DFT results

## VRuCoAg (Pmmm)
r2SCAN meta-GGA results
remark: doubtful
B$_0$: 168 GPa

## MnIrCoGe (F$\bar{4}$3m)
HSE06 hybrid DFT results
B$_0$: 182 GPa

## UNiSb (P6$_3$/mmc)
DFT (PBEsol) results
B$_0$: 126 GPa

## Rh$_5$Pt (Cmmm)
HSE06 hybrid DFT results
B$_0$: 290 GPa

## ordered LiTaSe$_{1.5}$S$_{0.5}$ (P3m1)
DFT (PBEsol) results
B$_0$: 80 GPa

## Pt2PbGa2 (P63/mmc)
MACE-MPA-0 (machine-learned potential) results
B$_0$: 87 GPa

## InAlO$_3$ (R3c)
r2SCAN meta-GGA results
B$_0$: 190 GPa

## MnCu$_{14}$Sn (P4/mmm)
DFT (PBEsol) results
B$_0$: 153 GPa

## Ca$_2$MgSbBi (Cmc2$_1$)
DFT (PBEsol) results
B$_0$: 36 GPa

## Ba$_2$Ir$_2$Al$_7$Sn (P2/m)
DFT (PBEsol) results
B$_0$: 65 GPa

## CaZnGe (P6$_3$/mmc)
WC results
B$_0$: 61 GPa

## Ti$_2$WAl$_2$ (C2/m)
PET-OMat-S (machine-learned potential) results
B$_0$: 133 GPa

## Au$_2$Pt$_7$ (P$\bar{3}$1m)
HSE06 hybrid DFT results
B$_0$: 242 GPa

## RuCu6Pd2 (Immm)
PET-OMat-S (machine-learned potential) results
B$_0$: 165 GPa

## Nb$_5$Se$_4$ (I4/m), with the lattice vectors of Hf$_5$Se$_4$
SevenNet-l3i5 (machine-learned potential) results
B$_0$: 34 GPa

## Nb$_2$MoRu (Fm$\bar{3}$m)
r2SCAN meta-GGA results
B$_0$: 240 GPa

## HfZr$_2$Pd$_4$Ge$_2$Si$_2$ (Immm)
PET-OMat-S (machine-learned potential) results
B$_0$: 155 GPa

## Mn2IrRu2PtAl2 (P-4m2), on the lattice of Mn2IrCo2PtAl2
r2SCAN meta-GGA results
B$_0$: 275 GPa

## Lu$_2$NO (Imma)
SevenNet-l3i5 (machine-learned potential) results
B$_0$: 176 GPa

## AgLiCdSiSe4 (I-4)
PET-OMat-S (machine-learned potential) results
B$_0$: 39 GPa

## Fe$_3$Mn (P2/m)
PET-OMat-S (machine-learned potential) results
B$_0$: 172 GPa

## Zr2Pd2InP (I-42d)
DFT (PBEsol) results
B$_0$: 138 GPa

## Sr2Zn3Cd5 (P-4m2)
PET-MAD-S 1.6 (machine-learned potential) results
B$_0$: 46 GPa

## TiCu$_2$Ga (Fm$\bar{3}$m)
DFT (PBEsol) results
B$_0$: 155 GPa